Simulation summary

InCrTaO6 [P42nm] | r2SCAN+SOC | magnetic anisotropy energy density: -0.0012 MJ/m³ | magnetic anisotropy ΔE: -0.0008 meV per magnetic atom
monoclinic intermetallic Ba₃Sr₂Pt₂ [#12] | DFT-r2SCAN | intraband plasma frequency: 1.98 eV | root-mean-square Fermi velocity: 3.66 ×10⁵ m/s | ρ0λ product: 48.5 ×10⁻¹⁶ Ω m² | minimum plasma frequency: 1.70 eV | largest principal plasma frequency: 2.25 eV | figure of merit ρλ along the optimal transport axis: 38.1 ×10⁻¹⁶ Ω m²
Cs3O [P63/mcm] | r2SCAN+rVV10 | ρλ along the worst axis: 284 ×10⁻¹⁶ Ω m²
CsOsIrP2 [I-4m2] | DFT-r2SCAN | main component Vzz of the EFG tensor at Os: 17.8 ×10²¹ V/m² | osmium electric field gradient (EFG) asymmetry parameter: 0.00
rhombohedral RbTmO₂ (rubidium thulium oxide) [#166], missing thulium atom | r2SCAN with HSE06 band edges | number of unpaired spins in the +3 charge state (4f electrons not counted): 2
tetragonal Ba₂HgTe₂F₂ [#115] | r2SCAN+rVV10 | Hg quadrupolar coupling magnitude: 19.2 MHz | highest Hg NQR frequency: 9.61 MHz
monoclinic intermetallic Cr₂Ni₅Rh₅ [#12] | r2SCAN+SOC | Cr orbital moment for magnetization along the b axis: 0.008 μ_B | m_orb(Cr) for M ∥ [1 0 0.68]: 0.012 μ_B
monoclinic SrLaAuTe₃ (strontium lanthanum gold telluride) [#11] | r2SCAN+rVV10 | main component Vzz of the EFG tensor at Au: 7.43 ×10²¹ V/m² | gold electric field gradient (EFG) asymmetry parameter: 0.12 | Au quadrupolar coupling magnitude: 98.2 MHz | highest Au NQR frequency: 49.2 MHz
tetragonal intermetallic Zr₄FeCo₃ [#139] | r2SCAN+SOC | orbital magnetic moment of zirconium with spins along c: -0.014 μ_B | orbital moment per Zr atom (M ∥ a): -0.015 μ_B | orbital moment per Fe atom (M ∥ a): 0.025 μ_B
triclinic Fe(C₄H₄N₈)(SCN)₂·2H₂O [#2], mobile holes (h⁺) | r2SCAN+SOC (remark: The undoped crystal's own electrons and holes change the coefficient by 10 μV/K or more up to 10¹⁹ per cm³ at 600 K and up to 10²⁰ at 900 K, and the second set's often at heavier doping and lower temperature too. Those values hang on the gap, and on giving electrons and holes the same relaxation time. r2SCAN usually makes a gap too narrow; The holes are so heavy that they may hop rather than move in bands, which the calculation assumes) | Seebeck coefficient S at T = 900 K and doping concentration 1e+18 cm⁻³: 3 μV/K
rhombohedral potassium hexafluoroiridate(V) [#148], 193Ir nuclear gamma resonance (NGR) spectrum | DFT-r2SCAN | nuclear quadrupole splitting of Ir: 7.21 mm/s | main component Vzz of the EFG tensor at Ir: 46.4 ×10²¹ V/m² | iridium electric field gradient (EFG) asymmetry parameter: 0.21
tetragonal intermetallic Mg₄Ir₂Au [#139] | DFT-r2SCAN | main component Vzz of the EFG tensor at Ir: -29.5 ×10²¹ V/m² | iridium electric field gradient (EFG) asymmetry parameter: 0.12
RuSe2 [Pa-3] | DFT-r2SCAN | hole polaron effective mass: 1.6 m₀
CaZnGe [P-6m2] | HSE06+SOC | thermopower S (undoped, T = 900 K): 0 μV/K
CaSnIrO6 [P-31c], 193Ir Mössbauer spectrum | DFT-r2SCAN | nuclear quadrupole splitting of Ir: 0.47 mm/s | main component Vzz of the EFG tensor at Ir: 3.02 ×10²¹ V/m² | iridium electric field gradient (EFG) asymmetry parameter: 0.28
BaFeB [P4/nmm] | r2SCAN+SOC | orbital magnetic moment of barium with spins along c: -0.001 μ_B | orbital magnetic moment of iron with spins along c: 0.010 μ_B | orbital moment per Ba atom (M ∥ a): 0.004 μ_B
zircon-type YAsO4 [I41/amd], Gd on Y's site, in the growth that favours it most | r2SCAN with HSE06 band edges (remark: further charges may be stable) | defect formation energy ΔHD,q (q = 0, EF = EV): 0.06 eV
Ba2SnS3F2 [Pnma], holes | r2SCAN+SOC | Seebeck coefficient S at T = 900 K and doping concentration 1e+18 cm⁻³: 774 μV/K | Seebeck coefficient S at T = 900 K and doping concentration 1e+19 cm⁻³: 576 μV/K | Seebeck coefficient S at T = 900 K and doping concentration 1e+20 cm⁻³: 379 μV/K | Seebeck coefficient S at T = 900 K and doping concentration 1e+21 cm⁻³: 191 μV/K
orthorhombic Ba₂InTiS₅ (barium indium titanium sulfide) [#36] | r2SCAN+rVV10 | Néel temperature: 16 K | mean-field critical temperature: 72 K | TCW: 58 K | maximum spin-wave velocity: 5.3 km s⁻¹
a-Sc₀.₇Si₀.₃O₁.₆₅ on top of Ge | DFT-r2SCAN (remark: a learned potential made the glass; this method failed its lab check) | dielectric layer mass density: 3.206 g/cm3 | relative permittivity of the insulating film at optical frequencies: 3.405
orthorhombic LaYIr₂Ge₄ (lanthanum yttrium iridium germanide) [#71], 193Ir nuclear gamma resonance (NGR) spectrum | DFT-r2SCAN | nuclear quadrupole splitting of Ir: -2.73 mm/s | main component Vzz of the EFG tensor at Ir: -16.3 ×10²¹ V/m² | iridium electric field gradient (EFG) asymmetry parameter: 0.72
trigonal intermetallic Ca₂IrZn₆ [#164] | DFT-r2SCAN | Ir quadrupolar coupling magnitude: 15.7 MHz | highest Ir NQR frequency: 7.87 MHz
orthorhombic Ba₂YAlS₅ (barium yttrium aluminum sulfide) [#36] | r2SCAN+rVV10 and r2SCAN | hole polaron effective mass: 2.5 m₀
orthorhombic ordered V₃In₀.₂₅Al₀.₇₅ [#47] | r2SCAN+SOC | magnetic anisotropy energy density: 0.033 MJ/m³ | magnetic anisotropy ΔE: 0.0041 meV per magnetic atom
Pd(SO4)2 [C2/m], holes | HSE06+SOC (remark: The holes are so heavy that they may hop rather than move in bands, which the calculation assumes) | Seebeck coefficient S at T = 900 K and doping concentration 1e+18 cm⁻³: 881 μV/K | Seebeck coefficient S at T = 900 K and doping concentration 1e+19 cm⁻³: 682 μV/K | Seebeck coefficient S at T = 900 K and doping concentration 1e+20 cm⁻³: 484 μV/K | Seebeck coefficient S at T = 900 K and doping concentration 1e+21 cm⁻³: 287 μV/K
triclinic Pb₂B₂O₅ [#1], carbon at the oxygen position, Wyck. 1a, frac. coords. 0.9 0.43 0.41, most defect-favoring growth limit | r2SCAN with HSE06 band edges (remark: further charges may be stable) | defect formation energy ΔHD,q (q = +2, EF = EV): -0.08 eV
a-Nb₀.₇Al₀.₃O₂.₂ on top of GaN | DFT-r2SCAN (remark: a learned potential made the glass) | dielectric layer mass density: 3.624 g/cm3 | relative permittivity of the insulating film at optical frequencies: 3.648
orthorhombic intermetallic Mn₃Fe [#63] | r2SCAN+SOC | magnetic anisotropy energy density: 0.027 MJ/m³ | magnetic anisotropy ΔE: 0.0022 meV per magnetic atom
rhombohedral barium bismuth oxide, chlorine at the oxygen position, growth conditions giving the lowest defect formation energy | r2SCAN with HSE06 band edges (remark: further charges may be stable) | defect formation energy ΔHD,q (q = -1, EF = EV): 3.34 eV
monoclinic Cs₈Au₃I₄ (cesium gold iodide) [#12] | r2SCAN+rVV10 | net magnetic moment μ: 0.00 μB per atom
tetragonal LiFeBr₄ (lithium iron bromide) [#82] | r2SCAN+SOC | m_orb(Fe) for M ∥ [0 1 0.94]: 0.065 μ_B | m_orb(Br) for M ∥ [0 1 0.94]: 0.014 μ_B | m_orb(Fe) for M ∥ [1 −0.01 0]: 0.065 μ_B | m_orb(Br) for M ∥ [1 −0.01 0]: 0.014 μ_B
CaY2ZrO6 [R3], Ca on Y's site, site 3a at 0 0 0.72, in the growth that favours it most | r2SCAN with HSE06 band edges | defect formation energy E^f for a mid-gap Fermi level: -0.60 eV